Simulation summary

Ag_Ru at the Σ5 (310)[001] STGB of CsCl-type RuAl, solute at the Ru site with the most free volume, 1 atom per 0.84 nm²
functional: DFT (r2SCAN)
remark: not checked against measurements
segregation energy from a substitutional site in bulk RuAl (negative if bound): -0.02 eV